DFT results

## tetragonal Mg<sub>2</sub>Os<sub>2</sub>P in P4/mbm, #127
TM results
V/N: 15.9 Å^3/atom

## rhombohedral Si<sub>5</sub>CGe<sub>4</sub> in R3m, #160
SevenNet-l3i5 (machine-learned potential) results
Voigt–Reuss–Hill shear modulus: 36.76 GPa
isotropic Young's modulus in the Voigt–Reuss–Hill (VRH) scheme: 95.96 GPa
second-order elastic constant C<sub>11</sub>: 116.3 GPa
second-order elastic constant C<sub>12</sub>: 55.53 GPa
second-order elastic constant C<sub>13</sub>: 57.54 GPa
second-order elastic constant C<sub>33</sub>: 180.1 GPa

## rhombohedral H<sub>4</sub>SnNCl<sub>3</sub> in R3, #146, 1.5 GPa
r2SCAN+D3(BJ) results
lowest zone-centre optic mode frequency (negative when imaginary): 46.60 cm^-1

## LiInTe2 in P-3m1, +1.5% uniaxial strain along [11-20], other dimensions held
PET-OMat-S (machine-learned potential) results
remark: without LO-TO splitting
highest-frequency Γ mode without LO–TO splitting: 213 cm^-1

## Li6SbO5I in F-43m
DFT-PBEsol results
isotropic Poisson ratio (VRH): 0.262
longitudinal wave velocity of the polycrystalline aggregate: 5.044 km/s
aggregate shear-wave velocity V<sub>S</sub>: 2.863 km/s
elastic Debye temperature θ<sub>D</sub>: 404.8 K

## Fe2Si in P-3m1, -0.5% biaxial strain in the (0001) plane
DFT (LDA) results
magnetic moment: 0.63 μ_B/atom

## rhombohedral AsGa<sub>3</sub>N<sub>4</sub> in R3m, #160
DFT-r2SCAN results
lowest zone-centre optic mode frequency (negative when imaginary): -60.70 cm^-1

## tetragonal LaPdGa<sub>2</sub>Al<sub>4</sub> in P4/mmm, #123
r2SCAN+SOC results
calculated energy gap: 0.00 eV

## Sr4SeS2Te in Pmmm
BEEF-vdW results
V/N: 32.0 Å^3/atom

## tetragonal LaSeO in I4/mmm, #139, using the LaSO cell parameters
DFT-r2SCAN results
calculated smallest valence-to-conduction band gap at the same k-point: 1.636 eV

## cubic TaMoZn<sub>4</sub> in F-43m, #216
rMS-RPBEl results
formation energy per atom: -0.08 eV/atom

## Sn2Sb2Te5 in P-3m1
DFT (LDA) results
V/N: 30.8 Å^3/atom